At the DFT-r2SCAN level, ClFr2I4NbSe (I4mm) shows an atomic volume of 42.5 Å³ per atom.
According to DFT-PBEsol, YNbO4 (yttrium niobate) (P2/c) (uniaxial [100] strain of +2.4%) has a theoretical direct gap Eg,dir of 3.728 eV. In the lab, unstrained YNbO4 (C2/c) shows a band gap of 4.1 eV.